Simulation summary

At the harmonic transition-state theory on RPBE//rev-vdW-DF2 level, the reaction Mo(PhEt)2* + O* → Mo(cyclo[C(CHCH3)CHCHCHCHCH])(PhEt)* + OH* on Mo(321) precovered with 7.8 O per nm² (1.67 nm² cell, PhEt: ethylbenzene) (remark: a pose with a barely broken bond is lower; an adsorbate's ring lies on the surface, and has nearly left its metal; an adsorbed state may be short-lived; the layer rearranges into a higher form than its reference, and a lower one may exist; the barrier may be far too high, as the path may not begin at the reactant's lowest pose; only an estimate, as no saddle converged; may be too fast, as any rise to the separated fragments isn't counted) shows a log10 of the forward rate constant in s⁻¹ (200 °C, per site at unit coverages) of -7.9, a log10 of the forward rate constant in s⁻¹ (300 °C, per site at unit coverages) of -4.3 and a log10 of the forward rate constant in s⁻¹ (400 °C, per site at unit coverages) of -1.8.
According to harmonic transition-state theory on RPBE//rev-vdW-DF2, the reaction Rh(hfac)(CO)2* → Rh(hfac)(CO)* + CO* on Rh(111) precovered with 5.7 NH per nm² (1.57 nm² cell, hfac: hexafluoroacetylacetonate) (remark: may be too fast, as any rise to the separated fragments isn't counted) has a log10 of the forward rate constant in s⁻¹ (200 °C) of 10.7, a log10 of the forward rate constant in s⁻¹ (300 °C) of 11.1, a log10 of the forward rate constant in s⁻¹ (400 °C) of 11.4 and a log10 of the reaction probability per collision from the gas (300 °C, if the layer doesn't block it) of -4.2.
According to harmonic transition-state theory on rev-vdW-DF2, the reaction CHOH* → CH* + OH* on Ir(111) precovered with 5.8 CH3C per nm² (1.03 nm² cell) (remark: this method missed its lab check on clean surfaces' barriers) has a log10 of the forward rate constant in s⁻¹ (200 °C) of 6.8, a log10 of the forward rate constant in s⁻¹ (300 °C) of 7.9, a log10 of the forward rate constant in s⁻¹ (400 °C) of 8.7 and a log10 of the backward rate constant in s⁻¹ (300 °C, per site at unit coverages) of 5.4.
At the harmonic transition-state theory on rev-vdW-DF2 level, the reaction Ru(C2H5)Cp(CO)2* → RuCp(CO)2* + C2H5* on Ru(10-15) precovered with 8.9 NH per nm² (lateral cell area: 1.69 nm²) (remark: this method missed its lab check on clean surfaces' barriers; may be too fast, as any rise to the separated fragments isn't counted) shows a log10 of the forward rate constant in s⁻¹ (200 °C) of -4.1, a log10 of the forward rate constant in s⁻¹ (300 °C) of -1.1, a log10 of the forward rate constant in s⁻¹ (400 °C) of 1.0 and a log10 of the reaction probability per collision from the gas (300 °C, if the layer doesn't block it) of -7.0.
At the harmonic transition-state theory on RPBE//rev-vdW-DF2 level, H atom transfer from adsorbed CH3CCH2 to the Al-terminated NiAl(100) surface, leaving CH3CCH* shows a log10 of the forward rate constant in s⁻¹ (200 °C) of 7.9, a log10 of the forward rate constant in s⁻¹ (300 °C) of 8.8, a log10 of the forward rate constant in s⁻¹ (400 °C) of 9.4 and a log10 of the backward rate constant in s⁻¹ (300 °C, per site at unit coverages) of 5.2.
At the harmonic transition-state theory on optB88-vdW//rev-vdW-DF2 level, the reaction Ti(N(CH3)2)2Cl2* → Ti(CH3NCH2)(N(CH3)2)Cl2* + H* on Si-terminated C54-TiSi2(111) precovered with 3.7 N(CH3)2 per nm² (1.36 nm² cell) (remark: the same calculation in rev-vdW-DF2 missed its lab check on clean surfaces' barriers; may be too fast, as any rise to the separated fragments isn't counted) shows a log10 of the forward rate constant in s⁻¹ (200 °C) of -2.9, a log10 of the forward rate constant in s⁻¹ (300 °C) of -0.3, a log10 of the forward rate constant in s⁻¹ (400 °C) of 1.6 and a log10 of the reaction probability per collision from the gas (300 °C, if the layer doesn't block it) of -12.2.
At the harmonic transition-state theory on r²SCAN+rVV10//rev-vdW-DF2 level, *AlH(CH3)2 + *RuCl4 → *AlH(CH3)2Cl + *RuCl3 on the mixed Al/Ru-terminated RuAl(110) surface (remark: the same calculation in rev-vdW-DF2 missed its lab check on barriers; close to its periodic image, so may depend on the cell's size; the barrier may be too low, as DFT didn't follow the whole path; the slab's lower magnetic state isn't used) shows a log10 of the forward rate constant in s⁻¹ (200 °C, per site at unit coverages) of 3.0, a log10 of the forward rate constant in s⁻¹ (300 °C, per site at unit coverages) of 4.7, a log10 of the forward rate constant in s⁻¹ (400 °C, per site at unit coverages) of 5.9 and a log10 of the backward rate constant in s⁻¹ (300 °C, per site at unit coverages) of 11.3.